Simulation summary

At the DFT (LDA) level, YGaAl2N4 [C2/m, No. 12] (+1% [100] uniaxial strain, lateral dimensions fixed) shows a mean electron mass of 0.43 electron masses.
At the WC level, cubic CsSnBr3 (+2% [110] uniaxial strain, lateral dimensions fixed) shows a mean electron mass of 0.14 electron masses.
At the GLLB-SC level, Si3CO8 [C2, No. 5] (+0.75% (001) biaxial strain) shows a mean electron mass of 0.56 electron masses.
According to PBE+D3(BJ), CsCNS [Pnma, No. 62] (-0.5% (001) biaxial strain) has a mean electron mass of 0.91 electron masses.
At the DFT-PBE level, ordered MnS0.5Te0.5 [Pm, No. 6] (+1.5% [100] uniaxial strain, lateral dimensions fixed) shows a mean electron mass of 1.79 electron masses.
According to DFT-PBEsol, Pb2ZrSnO6 [Amm2, No. 38] has a mean electron mass of 0.47 electron masses.
According to DFT-PBE, a sheet of ordered Ta0.5Nb0.5SeSI2 (+3% in-plane uniaxial strain perpendicular to the shortest lattice vector, other dimensions fixed) (remark: doubtful) has a mean electron mass of 1.11 electron masses.
According to DFT-PBE, Zr2Sn2S7Se [P3m1] (at 0.5 GPa) has a mean electron mass of 0.60 electron masses.
At the DFT-PBEsol level, KLaSn2O6 [P4/mmm, No. 123] shows a mean electron mass of 0.21 electron masses.
At the DFT-PBEsol level, HgP4 [P21/c, No. 14] (remark: doubtful) shows a mean electron mass of 0.32 electron masses.
At the r2SCAN+rVV10 level, ordered Sn0.75Ge0.25Se [Pm, No. 6] (+0.5% (001) biaxial strain) shows a mean electron mass of 0.29 electron masses.
According to GLLB-SC, ordered Mg0.5Cd0.5S0.5Se0.5 [P3m1, No. 156] has a mean electron mass of 0.22 electron masses.
According to DFT-PBE, ordered CuAl0.5Ga0.5O2 [P-3m1, No. 164] (-1% (0001) biaxial strain) has a mean electron mass of 0.53 electron masses.
At the r2SCAN+D3(BJ) level, ordered Ga0.25Al0.75P0.5Sb0.5 [P-4m2, No. 115] shows a mean electron mass of 0.40 electron masses.
According to DFT-PBE, ordered CuIn0.5Al0.5Se2 [P-3m1, No. 164] (ε_[11-20] = +1.5%, uniaxial) has a mean electron mass of 0.14 electron masses.
According to r2SCAN+rVV10, ordered GeS0.5Se0.5 [Amm2, No. 38] has a mean electron mass of 0.26 electron masses.
At the DFT-r2SCAN level, GeTi3O8 [Pmmm, No. 47] (in the HfTi3O8 lattice) shows a mean electron mass of 0.53 electron masses.
According to DFT-r2SCAN, LaScO3 [P3m1, No. 156] (at a pressure of 8 GPa) has a mean electron mass of 1.06 electron masses.
At the mBJ level, InB2N2P [Amm2] shows a mean electron mass of 0.54 electron masses.
At the GLLB-SC level, ordered ZnS0.5Te0.5 [R3m, No. 160] (+1.6% (0001) biaxial strain, out-of-plane dimension fixed) shows a mean electron mass of 0.16 electron masses.
At the rev-vdW-DF2 level, MgZnCl4 [P-4m2] (-2% uniaxial strain along [110]) shows a mean electron mass of 0.44 electron masses.
According to DFT-PBEsol, wurtzite AlAs [P63mc, No. 186] has a mean electron mass of 0.29 electron masses. As measured, AlAs (zincblende, F-43m) has an electron mass of 0.35 m_e (X minimum).
At the PBE+U level, K3CuCr2O8 [P-3m1, No. 164] (in the K3NaCr2O8 lattice) (remark: doubtful) shows a mean electron mass of 3.87 electron masses.
According to DFT-PBEsol, NaTlSb2Te4 [C2/m, No. 12] has a mean electron mass of 0.14 electron masses.